Calculated properties

Calculations on Fr2AgAuS2 (C2/m) with r²SCAN+D3(BJ) yield a highest zone-centre vibration of the computed cell of 327.2 cm⁻¹ and an energy of mixing from FrAgS and FrAuS in the Cmcm structure of -1.771 meV/atom.